formula; space group; functional; remark; energy of mixing from YAl and ScAl in the Pm-3m structure [meV/atom]
Y3ScAl4; Im-3m; LDA; doubtful: it includes the strain energy of another functional's geometry; 26.89